Simulation summary

When C1 N2 Nb1 Ta2 (Amm2, #38) is calculated with r2SCAN (remark: doubtful: it includes the strain energy of another functional's geometry), the energy of mixing from Ta3CN2 and Nb3CN2 in the Amm2 structure is -20.95 meV/atom.